Crystal & Symmetry & Case & Theory & Remark & Result \\
\hline
CsRb$_2$MgBr$_5$ & Immm & - & MACE-MPA-0 (machine-learned potential) & - & bulk modulus B$_0$ 13 GPa \\
InSbTe$_2$ & P4/mmm & neutral Sb antisite on the In site (SbIn), supercell of 32 atoms & HSE & - & calculated energy gap between occupied and unoccupied states 0.000 eV \\
AsP & P2/m & 2D form, number of layers: 1 & r2SCAN+D3(BJ) & - & conduction band minimum below the vacuum level 3.95 eV \\
RbTl$_2$NbSe$_4$ & I-42m & - & HLE16 & - & median photon energy of the optical transitions 4.808 eV \\
LaYRuCu & F-43m & (110) surface, 12.2 Å film & vdW-DF3-opt1 & doubtful: it includes the strain energy of another functional's geometry & surface formation energy 1.15 J/m^2 \\
Ba$_3$Zn$_2$P$_4$ & C2/m & (010)-oriented surface, 6.5 Å slab & r²SCAN & doubtful: the cells may differ in a second way, such as a distortion that only some of them made, so their differences needn't come from the stated change & ionization energy 2.85 eV \\
Y$_3$Pd$_2$Zn & P4/mmm & Li at the Pd position (LiPd), 1 out of 8 & WC & - & electronic DOS in a window of about ±0.4 eV centered on the Fermi energy 0.717 states/eV per atom \\
Mg$_2$Pb$_3$S$_3$Se$_2$ & Cm & neutral Pb-site vacancy (VPb) (site 1 of 3), supercell of 30 atoms & HSE & - & calculated largest gap near E$_F$ 1.150 eV; calculated energy gap between occupied and unoccupied states 0.000 eV \\
kesterite CZGS & I-4 & Cr at the Ge position (CrGe), 1 out of 4 & vdW-DF2 & doubtful: it includes the strain energy of another functional's geometry & ΔE$_{sub}$ -0.90 eV \\
Hf$_2$GeSiO$_8$ & Cmm2 & Nb at the Hf position (NbHf) (site 1 of 2), 1 out of 8 & HSE & doubtful & calculated largest gap near E$_F$ 2.434 eV \\
MnCo4Al3 & R-3m & - & r²SCAN & - & crystallographic density D$_x$ 6.761 g/cm³; avg. NN distance r$_{NN}$ 2.445 Å; average distance d$_{avg}$ from Al to the 8 nearest atoms 2.454 Å \\
LiRhSe$_2$ & P-3m1 & - & HSE & doubtful & electron effective mass m* 0.49 m₀ \\
VSnSe$_4$ & C2/m & 2D form, 2 ML & HSE06+D3(BJ) & - & net spin moment 0.20 μB per atom \\
Li$_2$PbS$_2$Se & Cmc2$_1$ & - & PET-OMAD-S (machine-learned potential) & - & shear modulus (VRH average) 12.37 GPa; VRH Young's modulus 32.53 GPa; highest zone-center phonon frequency of the computed cell 383.8 cm-1; Poisson's ratio (Hill) 0.315; longitudinal sound speed in the polycrystalline material 3.278 km s⁻¹; shear sound speed (polycrystalline) 1.704 km s⁻¹ \\
CsO (caesium peroxide) & Cmce & (110)-oriented surface, 10.6 Å slab & GGA-PBEsol & - & conduction band minimum below the vacuum level 0.82 eV \\
Pt$_5$Ag$_4$ & I4/mmm & (100)-oriented surface, 8.5 Å slab & SG4 & doubtful: it includes the strain energy of another functional's geometry & surface formation energy 1.97 J/m^2 \\
AlSiP3 & Pnma & (001) surface, 12.1 Å film & GGA-PBEsol & - & conduction band minimum below the vacuum level 4.69 eV \\
MnRh2Sb & I4/mmm & - & GGA-PBEsol & - & formation energy per atom -0.32 eV per atom \\
α-sodium aluminium hydride & - & neutral Na-site vacancy (VNa), supercell of 60 atoms & r²SCAN & - & M$_{tot}$ per cell 1 μB; maximum local spin moment 0.058 μB \\
Hf$_4$RhPd$_3$ & Pm & Au at the Pd position (AuPd) (site 2 of 3), 1 out of 12 & PET-OMat-S (machine-learned potential) & - & ΔE$_{sub}$ 0.34 eV \\
PdNi$_4$ & I4/m & - & HSE & - & net spin moment 0.74 μB per atom \\
BaAg$_2$InSe$_4$ & I-42m & neutral In-site vacancy (VIn), 32-atom cell, chemical potentials of the pure elements & HSE & doubtful: it includes the strain energy of another functional's geometry & ΔE$_f$ 4.69 eV \\
YNbSn & P4/nmm & - & MACE-MPA-0 (machine-learned potential) & doubtful: the cell is unstable against strain in DFT & bulk modulus B$_0$ 81 GPa \\
Hf$_2$BTe & R-3m & neutral Te-site vacancy (VTe), supercell of 28 atoms & MS-PBEl & - & electronic DOS in a window of about ±0.4 eV centered on the Fermi energy 0.411 states/eV per atom \\